DFT results

Task: estimate the r²SCAN+rVV10 with HSE06 band edges result for the Pd(100)/single-layer ZrSe2 junction (remark: this method failed a lab check: a barrier's change between two contacts, against spectra).
Answer: electron Schottky barrier 0.420 eV and hole Schottky barrier 0.623 eV

Q: What does r²SCAN+rVV10 with HSE06 band edges give for NdMg2(100) (Fd-3m)/BP(100) (F-43m), lattice match 4 (remark: this method failed a lab check: a barrier's change between two metals on one substrate; 4f levels left out)?
A: The electron Schottky barrier is 1.05 eV and the hole Schottky barrier is 0.895 eV.